{"formula": "ZrO2 with the monoclinic P21/c structure, Tm acceptors on 18.8% of the cation sublattice, O-site vacancies (4.69%) providing charge compensation", "case": "zero external stress, random alloy modelled by one Zr26Tm6O61 SQS", "xc": "r2SCAN+rVV10", "remark": "the monoclinic phase is strongly distorted", "Tm effective coordination number": 6.4, "mean bond length of thulium atoms [Å]": 2.247, "Zr effective coordination number": 6.4, "mean bond length of zirconium atoms [Å]": 2.133, "O effective coordination number": 3.4, "mean bond length of oxygen atoms [Å]": 2.152}
{"formula": "gas-phase reaction [ZnFCl]2 → 2 ZnFCl", "xc": "PBE0-D3(BJ)", "remark": "not checked against measurements", "dissociation enthalpy at 298 K [kJ/mol]": 127.0, "entropy change of the reaction at 298 K and 1 bar [J/(mol K)]": 149}
{"formula": "3C-CSi", "case": "Pd_C center, q = +2, defect density 1×10²⁰ cm⁻³, without phonon-carrier scattering", "xc": "HSE06 (partly with r2SCAN force constants) + T-matrix and Boltzmann transport", "remark": "the same calculation in r2SCAN missed its lab check on dopants that give free carriers; the defect's scattering is probably a little low; may not be converged in the phonon mesh; from a small supercell, whose images affect the defect strongly", "lattice thermal conductivity reduction at 300 K [%]": 63, "increase in thermal resistivity at 300 K [m K/kW]": 3.1}
{"formula": "amorphous form of InGaZnO4", "case": "In atom (bonded to 5 O; 3.31 Å from the defect) at an O vacancy holding one H (charge -1; as H on metal; the missing O was bonded to 1 Ga and 2 Zn; nearest metals Zn at 1.9 Å, Ga at 2.0 Å, Zn at 2.1 Å, Ga at 2.6 Å and Zn at 2.9 Å)", "xc": "LAK on r2SCAN geometries", "remark": "such values missed their lab check, which had only other elements; a learned potential made the glass; metals trap two of the electrons, and in HSE06 such forms are almost never as stable as charge +1; includes a lasting rearrangement of the glass", "QCC C_Q for In-115 [MHz]": -136}